We ran DFT-PBEsol on tetragonal CdSn4S5 in I4/mmm (+0.75% isotropic strain within the (001) plane) and found that its cell volume per atom is 23 Å³ per atom.

We ran MACE-MPA-0 (machine-learned potential) on Mn2Co3Pt3 in P-4m2 and found that its VRH shear modulus G is 93.57 GPa, its VRH-averaged elastic modulus E is 243.3 GPa, its C11 is 277.8 GPa, its C12 is 171.8 GPa, its C13 is 158.8 GPa and its C33 is 293.3 GPa.

When IrSnO4 in Cmmm is calculated with DFT-PBE, the first-shell Ir bond distance (max.) is 2.021 Å.

We ran DFT-PBEsol on SnSi in Pmma and found that its unit-cell parameter a is 4.248 Å, its cell length b is 4.161 Å, its cell length c is 12.05 Å, its theoretical density is 4.579 g/cm3, its average nearest-neighbour interatomic distance is 2.546 Å and its shortest Si–X distance (X in the first shell) is 2.425 Å.

When orthorhombic Na2AuP in Cmcm is calculated with DFT-PBE, the first-shell P bond distance (max.) is 2.408 Å.

We ran SevenNet-0 (machine-learned potential) on L12 TiPt3 and found that its v_L (polycrystal) is 4.275 km/s, its speed of sound (shear waves, polycrystal) is 1.833 km/s and its Debye temperature from elastic constants is 247.6 K.

We ran DFT-PBEsol on orthorhombic Sc2AuAlGe2 in Pmm2 and found that its electronic DOS in a window of about ±0.2 eV centered on the Fermi energy is 0.442 states/eV per atom.

When cubic Mo6PtAl in Pm-3 is calculated with EAM (force field), the cell volume per atom is 16 Å³ per atom.

When hexagonal diamond Si ([1-100] axis strained uniaxially by +1%) is calculated with modified Tersoff (force field), the strain energy per atom is 1.097 meV atom⁻¹ and the uniaxial tensile stress (negative in compression) is 1.746 GPa.

When monoclinic In5GaPAs5 in Cm is calculated with MACE-MPA-0 (machine-learned potential), the Debye temperature from elastic constants is 237.2 K.

When α-B2O3 in P3121 is calculated with DFT-PBEsol, the unit-cell parameter a is 4.351 Å, the cell length c is 8.340 Å, the theoretical density is 2.537 g/cm3 and the average nearest-neighbour interatomic distance is 1.372 Å. In the lab, it shows a = 4.336, c = 8.34 Å and a density of 2.56 g/cm³ (B2O3-I (hexagonal)).

When rhombohedral FePd in R-3m (-3% isotropic strain within the (10-10) plane) is calculated with DFT-PBE, the unit-cell parameter a is 2.775 Å, the cell length c is 12.66 Å, the theoretical density is 9.890 g/cm3, the average nearest-neighbour interatomic distance is 2.631 Å, the shortest Fe–X distance (X in the first shell) is 2.631 Å and the first-shell Fe bond distance (max.) is 2.775 Å.

When MnGa4 in Im-3m is calculated with DFT (LDA), the net magnetization is 0.0 μB/atom.

When monoclinic TaWCN in Cm is calculated with DFT-PBEsol, the unit-cell parameter a is 7.609 Å, the cell length b is 2.920 Å, the cell length c is 5.059 Å, the theoretical density is 15.41 g/cm3, the average nearest-neighbour interatomic distance is 2.176 Å and the angle β between the conventional lattice vectors a and c is 131.5 degrees.

We ran DFT-PBEsol on tetragonal FeAu7 in I4/mmm ([110] axis strained uniaxially by +1%) and found that its electronic DOS in a window of about ±0.4 eV centered on the Fermi energy is 0.729 states/eV per atom, its maximum spin magnetic moment on a single atom is 3.127 Bohr magnetons, its strain energy per atom is 0.382 meV atom⁻¹ and its uniaxial tensile stress (negative in compression) is 0.361 GPa.

When tetragonal Li2TiMoO6 in P4/mmm (under 5 GPa pressure) is calculated with PET-MAD-S 1.6 (machine-learned potential), the cell volume per atom is 11 Å³ per atom.

We ran GFN1-xTB (tight binding) on orthorhombic ordered GaP0.5As0.5 in Ima2 and found that its energy per atom referenced to the P-4m2 atomic arrangement is 1.638 meV atom⁻¹.

When Pt is calculated with DFT-r2SCAN, the bulk modulus B_0 is 272 GPa. Measurements on it find a bulk modulus of 278.3 GPa (fcc).

We ran DFT-PBEsol on a sheet of SnSeTe (remark: doubtful) and found that its vacuum work function is 5.4 eV.

We ran PBE+D3(BJ) on VWN2Se2 in P4/mmm and found that its cell volume per atom is 14 Å³ per atom.

When ZrTiMo2Si4 in Pmm2 (-1% uniaxial strain along [001]) is calculated with DFT-PBE, the calculated band-gap energy is 0.0 eV.

When trigonal ordered Ba0.5Sr0.5Cd2As2 in P-3m1 (under 2 GPa pressure) is calculated with DFT-PBE (remark: doubtful: the gap is so narrow that the bands may be inverted), the electron band mass is 0.04 m_e.

When In3GaSe3S in P3m1 (at 2 GPa) is calculated with r2SCAN+D3(BJ), the lowest zone-centre optic mode frequency (negative when imaginary) is 24.20 cm^-1.

When tetragonal NaZnSb in P4/nmm is calculated with PET-OMat-S (machine-learned potential), the E_form is -0.3 eV/atom.

We ran MACE-MPA-0 (machine-learned potential) on orthorhombic PtCu4 in Immm and found that its cell volume per atom is 13 Å³ per atom.

When cubic Nb6InSn in Pm-3 is calculated with DFT-PBEsol, the electronic DOS in a window of about ±0.2 eV centered on the Fermi energy is 1.473 states/eV per atom.

When monoclinic ordered W0.25Mo0.75O3 in Pm is calculated with vdW-DF-cx (remark: doubtful: it includes the strain energy of another functional's geometry), the E_form is -2.1 eV/atom.

When rhombohedral Na2Nb2O3Te3 in R3m is calculated with MACE-MPA-0 (machine-learned potential) (remark: without LO-TO splitting), the highest optical phonon frequency at Γ is 390 cm^-1.

We ran r2SCAN+rVV10 on SnGe5Se2Te4 in Cm and found that its m_h* (harmonic average over directions) is 0.191 m_e.

We ran PBE0@PBE on orthorhombic HfSnO4 in Cmmm (under 7.5 GPa pressure) and found that its calculated band-gap energy is 5.2 eV.

When a sheet of ordered GeS0.25Se1.75 is calculated with DFT-PBE (remark: doubtful), the vacuum work function is 5.7 eV.

We ran DFT-r2SCAN on trigonal GaAl2As3 in P3m1 (+1% isotropic strain within the (11-20) plane) and found that its (11-20) out-of-plane strain is -0.530 %.